First-principles data

P replacing Si (P(Si)) in 4H-silicon carbide was studied in the study of a defect (r²SCAN, against HSE06's band edges), where its defect formation energy for a midgap Fermi level, minimized over the allowed atomic chemical potentials equals 0.18 eV.

Interstitial Ag in Ca3SbBO3 (P63/mmc) was studied in the study of a defect (r²SCAN, against HSE06's band edges), where its defect formation energy for a midgap Fermi level, minimized over the allowed atomic chemical potentials equals 1.88 eV and its energy to form the interstitial from its elemental reservoir at a mid-gap Fermi level equals 1.88 eV.

P replacing S (P(S)) in rhombohedral MgHgSeS (#160) was studied in the study of a defect (r²SCAN+rVV10, against HSE06's band edges), where its defect formation energy for a midgap Fermi level, minimized over the allowed atomic chemical potentials equals 1.29 eV.

Within the study of a defect (r²SCAN, against HSE06's band edges), interstitial N in Ca3Si2O7 (P21/c) is found to have a defect formation energy for a midgap Fermi level, minimized over the allowed atomic chemical potentials of 4.52 eV and an energy to form the interstitial from its elemental reservoir at a mid-gap Fermi level of 3.49 eV.

Sn on Se's site in MgZnSeS (P3m1) was studied in the study of a defect (r²SCAN, against HSE06's band edges, with one trapped carrier's self-interaction removed), where its defect formation energy for a midgap Fermi level, minimized over the allowed atomic chemical potentials equals 2.69 eV.

Within the study of a defect (r²SCAN, against HSE06's band edges), an interstitial Na atom (Na(i)) in tetragonal AgHg2AlS4 (#121) is found to have a defect formation energy for a midgap Fermi level, minimized over the allowed atomic chemical potentials of 0.57 eV and an energy to form the interstitial from its elemental reservoir at a mid-gap Fermi level of -1.47 eV.

Interstitial Na in Y3Si6N11 (P4bm) was studied in the study of a defect (r²SCAN, against HSE06's band edges), where its defect formation energy for a midgap Fermi level, minimized over the allowed atomic chemical potentials equals -0.19 eV and its energy to form the interstitial from its elemental reservoir at a mid-gap Fermi level equals -0.44 eV.

Within the study of a defect (r²SCAN, against HSE06's band edges, with one trapped carrier's self-interaction removed), an interstitial Na atom (Na(i)) in M-yttrium tantalate is found to have a defect formation energy for a midgap Fermi level, minimized over the allowed atomic chemical potentials of 0.76 eV and an energy to form the interstitial from its elemental reservoir at a mid-gap Fermi level of 0.19 eV.

An interstitial Au atom (Au(i)) in tetragonal MgGa2GeN4 (#121) was studied in the study of a defect (r²SCAN, against HSE06's band edges), where its defect formation energy for a midgap Fermi level, minimized over the allowed atomic chemical potentials equals 5.60 eV and its energy to form the interstitial from its elemental reservoir at a mid-gap Fermi level equals 5.26 eV.

Sn replacing Te (Sn(Te)) in rhombohedral Ga7Te10 (#155) was studied in the study of a defect (r²SCAN+rVV10, against HSE06's band edges), where its defect formation energy for a midgap Fermi level, minimized over the allowed atomic chemical potentials equals 0.94 eV.

Sb replacing Sn (Sb(Sn)) in ilmenite-type magnesium metastannate (#148) was studied in the study of a defect (r²SCAN, against HSE06's band edges, with one trapped carrier's self-interaction removed), where its defect formation energy for a midgap Fermi level, minimized over the allowed atomic chemical potentials equals -0.97 eV.

Within the study of a defect (r²SCAN, against HSE06's band edges), Au on Cu's site in Cu3PSe2S2 (Pmn21) is found to have a defect formation energy for a midgap Fermi level, minimized over the allowed atomic chemical potentials of 0.69 eV and a mid-gap defect formation energy minimised over sites and allowed chemical potentials of 0.69 eV.